Simulation summary

| Formula | Space group | System | Method | Remark | ΔEf at -2% biaxial strain in the (001) plane, lowest-energy defect orientation, q = +1, EF = E_VBM [meV] |
|---|---|---|---|---|---|
| zinc-blende gallium arsenide | F-43m | gallium-tellurium pair (Ga_{As}–Te_{As}), ground-state configuration in each charge state | HSE06 | the spin is unsure; it may have changed its form | 162 |